With DFT-r2SCAN, we obtain for CuRhMg$_3$ (Cmcm) a K$_0$ of 74 GPa.
With DFT-HSE06, we obtain for CsYC$_2$O$_6$ (C2/c) a calculated direct gap E$_g$^dir of 6.15 eV and a calculated SOC-corrected band gap of 6.15 eV.